When the reaction O-H* + HfCp2Cl2 → O-Hf(C5H5)Cl2* + CpH (HfCp2Cl2 = dichlorobis(cyclopentadienyl)hafnium) on amorphous HfO₂ surface bearing 6.7 OH groups per nm² (surface cell area 1.19 nm², p = 10 Pa) is calculated with transition-state theory on optB88-vdW//r2SCAN+rVV10 (remark: r2SCAN+rVV10 missed its lab check on sticking probabilities; one patch of a glass that a learned potential made; with estimated vibrations), the log10 of the net rate per site in s⁻¹, ignoring competing reactions (150 °C) is 2.3, the log10 of the net rate per site in s⁻¹, ignoring competing reactions (250 °C) is 3.6, the log10 of the net rate per site in s⁻¹, ignoring competing reactions (350 °C) is 3.0 and the log10 of the net rate per site in s⁻¹, ignoring competing reactions (450 °C) is 2.3. We ran transition-state theory on rev-vdW-DF2//r2SCAN+rVV10 on the reaction Ru(tmm)(CO)3 → Ru(tmm)(CO)2* + CO* (Ru(tmm)(CO)3 = tricarbonyl(trimethylenemethane)ruthenium) at a full inhibitor layer of acetylacetone (enol) (bound by Hacac → C5H7O2* + ½ H2; 3.3 per nm²), less one molecule per cell, on clean Mo(110) (surface cell area 1.54 nm², p = 10 Pa) (remark: not checked against measurements; from a constrained structure, not a true saddle; the product can fall back, so it assumes a further step that takes 1 s; the top may be a constrained point on the way into the layer; with estimated vibrations) and found that its log10 of the net rate per site in s⁻¹, ignoring competing reactions (150 °C) is -4.7, its log10 of the net rate per site in s⁻¹, ignoring competing reactions (250 °C) is -5.1 and its log10 of the net rate per site in s⁻¹, ignoring competing reactions (350 °C) is -6.6. When the reaction O-[C3H9Si]* + Ru(EtCp)2 → O-Ru(EtCp)* + [C3H9Si]EtCp (Ru(EtCp)2 = bis(ethylcyclopentadienyl)ruthenium) at a full inhibitor layer of (diethylamino)trimethylsilane (bound by SiMe3(NEt2) + H* → SiC3H9* + C4H11N; 2.8 per nm²) on amorphous SiO₂ surface bearing 4.1 OH groups per nm² (surface cell area 1.45 nm², p = 10 Pa) is calculated with transition-state theory on rev-vdW-DF2//r2SCAN+rVV10 (remark: not checked against measurements; a structure isn't fully relaxed; from a constrained structure, not a true saddle; one patch of a glass that a learned potential made; the final products' energy is unknown; the slab has a lower form; with estimated vibrations), the log10 of the net rate per site in s⁻¹, ignoring competing reactions (150 °C) is -31.8, the log10 of the net rate per site in s⁻¹, ignoring competing reactions (250 °C) is -26.4 and the log10 of the net rate per site in s⁻¹, ignoring competing reactions (350 °C) is -22.7. We ran transition-state theory on rev-vdW-DF2//r2SCAN+rVV10 on the reaction Si-H* + RuO4 → Si-(RuO4·H)* on (0001) surface of β-Si₃N₄ bearing 6.0 Si-H bonds and 6.0 NH groups per square nanometer (surface cell area 1.50 nm², p = 10 Pa) (remark: this method missed its lab check on sticking probabilities; an electron probably moves on adsorption) and found that its log10 of the net rate per site in s⁻¹, ignoring competing reactions (150 °C) is 2.8, its log10 of the net rate per site in s⁻¹, ignoring competing reactions (250 °C) is 2.5, its log10 of the net rate per site in s⁻¹, ignoring competing reactions (350 °C) is 2.3 and its log10 of the net rate per site in s⁻¹, ignoring competing reactions (450 °C) is 2.2. When the reaction Ru(PhEt)(Et-chd) → Ru(PhEt)* + Et-chd (Ru(PhEt)(Et-chd) = (1-ethyl-1,4-cyclohexadiene)(ethylbenzene)ruthenium) on amorphous TiO2 with 4.1 OH per nm² (1.46 nm² cell, gas at 10 Pa) is calculated with transition-state theory on optB88-vdW//r2SCAN+rVV10 (remark: r2SCAN+rVV10 missed its lab check on sticking probabilities; a higher saddle may lie on the way; a lower path may exist; an upper limit; crowded by its periodic images; its electronic state is in doubt; may be too low, as electrons probably enter the slab's coarsely sampled conduction band; one patch of a glass that a learned potential made), the log10 of the net rate per site in s⁻¹, ignoring competing reactions (150 °C) is -7.8, the log10 of the net rate per site in s⁻¹, ignoring competing reactions (250 °C) is -3.1, the log10 of the net rate per site in s⁻¹, ignoring competing reactions (350 °C) is -1.7 and the log10 of the net rate per site in s⁻¹, ignoring competing reactions (450 °C) is -1.0. We ran transition-state theory on HSE06-D3(BJ)//r2SCAN+rVV10 on the reaction Si-H* + Si(nPr)(OMe)3 → Si-OMe* + SiH(nPr)(OMe)2 (Si(nPr)(OMe)3 = trimethoxy(propyl)silane) on H-passivated Si(100)-2×1 with each dimer atom bonded to one H (surface cell area 1.18 nm², p = 10 Pa) (remark: r2SCAN+rVV10 missed its lab check on sticking probabilities) and found that its log10 of the net rate per site in s⁻¹, ignoring competing reactions (150 °C) is -13.0, its log10 of the net rate per site in s⁻¹, ignoring competing reactions (250 °C) is -11.3, its log10 of the net rate per site in s⁻¹, ignoring competing reactions (350 °C) is -10.2 and its log10 of the net rate per site in s⁻¹, ignoring competing reactions (450 °C) is -9.3. When the reaction Ru(EtCp)2 → Ru(EtCp)* + EtCp* (Ru(EtCp)2 = bis(ethylcyclopentadienyl)ruthenium) at a full inhibitor layer of (dimethylamino)trimethylsilane (bound by SiMe3(NMe2) → SiC5H14N* + ½ H2; 2.0 per nm²), less one molecule per cell, on clean Co(0001) (surface cell area 1.47 nm², p = 10 Pa) is calculated with transition-state theory on r2SCAN+rVV10 (remark: not checked against measurements; from a constrained structure, not a true saddle; the product can fall back, so it assumes a further step that takes 1 s; with estimated vibrations), the log10 of the net rate per site in s⁻¹, ignoring competing reactions (150 °C) is 2.1, the log10 of the net rate per site in s⁻¹, ignoring competing reactions (250 °C) is 1.6 and the log10 of the net rate per site in s⁻¹, ignoring competing reactions (350 °C) is 0.3. When the reaction Hf(NMe2)4 → C8H23HfN4* + H* (by C-H scission; Hf(NMe2)4 = tetrakis(dimethylamido)hafnium) at a full inhibitor layer of 1,2-ethanedithiol (bound by ethanedithiol → C2H4* + 2 S* + H2; 2.0 per nm²), less one molecule per cell, on clean W(110) (surface cell area 1.48 nm², p = 10 Pa) is calculated with transition-state theory on optB88-vdW//r2SCAN+rVV10 (remark: not checked against measurements; assumes that the H is carried off; with estimated vibrations), the log10 of the net rate per site in s⁻¹, ignoring competing reactions (150 °C) is 4.1, the log10 of the net rate per site in s⁻¹, ignoring competing reactions (250 °C) is 4.0 and the log10 of the net rate per site in s⁻¹, ignoring competing reactions (350 °C) is 3.1. When the reaction Ti(NMe2)4 → Ti(NMe2)3* + NMe2* (with further changes of bonds; Ti(NMe2)4 = tetrakis(dimethylamido)titanium) on Cu₂O(100) with 5.6 bridging OH per 100 Å² (model for the native oxide on copper) (surface cell area 1.43 nm², p = 10 Pa) is calculated with transition-state theory on optB88-vdW//r2SCAN+rVV10 (remark: r2SCAN+rVV10 missed its lab check on sticking probabilities; other bonds change too; the product can fall back, so it assumes a further step that takes 1 s; with estimated vibrations), the log10 of the net rate per site in s⁻¹, ignoring competing reactions (150 °C) is -0.1, the log10 of the net rate per site in s⁻¹, ignoring competing reactions (250 °C) is -0.9, the log10 of the net rate per site in s⁻¹, ignoring competing reactions (350 °C) is -1.5 and the log10 of the net rate per site in s⁻¹, ignoring competing reactions (450 °C) is -3.1. We ran transition-state theory on r2SCAN+rVV10 on the reaction HfCl4 → HfCl3* + Cl* at a full inhibitor layer of butylamine (bound by BuNH2 → C4H10N* + ½ H2; 2.5 per nm²) on bare Ru(0001) (1.57 nm² cell, gas at 10 Pa) (remark: not checked against measurements; the inhibitors move aside, over an unknown barrier; with estimated vibrations) and found that its log10 of the net rate per site in s⁻¹, ignoring competing reactions (150 °C) is 4.2, its log10 of the net rate per site in s⁻¹, ignoring competing reactions (250 °C) is 4.1 and its log10 of the net rate per site in s⁻¹, ignoring competing reactions (350 °C) is 4.1. We ran transition-state theory on optB88-vdW//r2SCAN+rVV10 on the reaction MoF6 → MoF5* + F* on bare cubic TaN(100), distorted (surface cell area 1.54 nm², p = 10 Pa) (remark: r2SCAN+rVV10 missed its lab check on sticking probabilities; a lower path may exist; a structure isn't fully relaxed; its electronic state is in doubt; the ideal slab's distortion is peculiar to this cell) and found that its log10 of the net rate per site in s⁻¹, ignoring competing reactions (150 °C) is 4.2, its log10 of the net rate per site in s⁻¹, ignoring competing reactions (250 °C) is 4.2, its log10 of the net rate per site in s⁻¹, ignoring competing reactions (350 °C) is 4.2 and its log10 of the net rate per site in s⁻¹, ignoring competing reactions (450 °C) is 4.1. We ran transition-state theory on ωB97M-V//r2SCAN+rVV10 on the reaction HfCl4 → HfCl3* + Cl* on (0001)-oriented hexagonal La₂O₃ with a hydroxyl-terminated surface carrying 10.0 OH sites per nm² (surface cell area 1.20 nm², p = 10 Pa) (remark: r2SCAN+rVV10 missed its lab check on sticking probabilities; includes a rearrangement of the surface; other bonds change too; the product can fall back, so it assumes a further step that takes 1 s; the slab has a lower form; the surface has many forms, and lower ones may exist) and found that its log10 of the net rate per site in s⁻¹, ignoring competing reactions (150 °C) is 3.5, its log10 of the net rate per site in s⁻¹, ignoring competing reactions (250 °C) is 3.1, its log10 of the net rate per site in s⁻¹, ignoring competing reactions (350 °C) is 2.8 and its log10 of the net rate per site in s⁻¹, ignoring competing reactions (450 °C) is 2.6. We ran transition-state theory on r2SCAN+rVV10 on the reaction [C6H5N]H* + Mo(NtBu)2(NMe2)2 → [C6H5N]Mo(NtBu)2(NMe2)* + HNMe2 (Mo(NtBu)2(NMe2)2 = bis(tert-butylimido)bis(dimethylamido)molybdenum) at a full inhibitor layer of aniline (bound by aniline → C6H6N* + ½ H2; 4.5 per nm²), less one molecule per cell, on clean TiN(100) (surface cell area 1.78 nm², p = 10 Pa) (remark: not checked against measurements; an unconfirmed saddle; with estimated vibrations) and found that its log10 of the net rate per site in s⁻¹, ignoring competing reactions (150 °C) is -20.8, its log10 of the net rate per site in s⁻¹, ignoring competing reactions (250 °C) is -17.4 and its log10 of the net rate per site in s⁻¹, ignoring competing reactions (350 °C) is -15.1. When the reaction [C6H5N]H* + AlMe3 → [C6H5N]AlMe2* + CH4 (AlMe3 = trimethylaluminium) at a full inhibitor layer of aniline (bound by aniline + OH* → C6H6N* + H2O; 4.5 per nm²) on amorphous Al₂O₃ surface bearing 7.2 OH groups per nm² (surface cell area 1.11 nm², p = 10 Pa) is calculated with transition-state theory on optB88-vdW//r2SCAN+rVV10 (remark: not checked against measurements; one patch of a glass that a learned potential made; the slab has a lower form; with estimated vibrations), the log10 of the net rate per site in s⁻¹, ignoring competing reactions (150 °C) is -23.1, the log10 of the net rate per site in s⁻¹, ignoring competing reactions (250 °C) is -19.4 and the log10 of the net rate per site in s⁻¹, ignoring competing reactions (350 °C) is -16.8. When the reaction BuPO3H2 → O2P(OH)Bu* + H* (by O-H scission; BuPO3H2 = butylphosphonic acid) on amorphous Ta2O5 with 4.7 OH per nm² (1.27 nm² cell, gas at 10 Pa) is calculated with transition-state theory on ωB97M-V//r2SCAN+rVV10 (remark: r2SCAN+rVV10 missed its lab check on sticking probabilities; one patch of a glass that a learned potential made; the product can fall back, so it assumes a further step that takes 1 s; the slab has a lower form; with estimated vibrations), the log10 of the net rate per site in s⁻¹, ignoring competing reactions (150 °C) is -3.7, the log10 of the net rate per site in s⁻¹, ignoring competing reactions (250 °C) is -2.9, the log10 of the net rate per site in s⁻¹, ignoring competing reactions (350 °C) is -2.4 and the log10 of the net rate per site in s⁻¹, ignoring competing reactions (450 °C) is -3.5. We ran transition-state theory on rev-vdW-DF2//r2SCAN+rVV10 on the reaction Ru(tmm)(CO)3 → Ru(tmm)(CO)2* + CO (Ru(tmm)(CO)3 = tricarbonyl(trimethylenemethane)ruthenium) at a full inhibitor layer of acetic acid (bound by AcOH + OH* → C2H3O2* + H2O; 4.5 per nm²), less one molecule per cell, on hydroxylated ZrO₂(1̄11) in the monoclinic phase, with 4.5 bridging OH/nm² (surface cell area 1.33 nm², p = 10 Pa) (remark: not checked against measurements; no saddle was found; the products lie above the transition state; with estimated vibrations) and found that its log10 of the net rate per site in s⁻¹, ignoring competing reactions (150 °C) is -16.1, its log10 of the net rate per site in s⁻¹, ignoring competing reactions (250 °C) is -13.1 and its log10 of the net rate per site in s⁻¹, ignoring competing reactions (350 °C) is -11.1.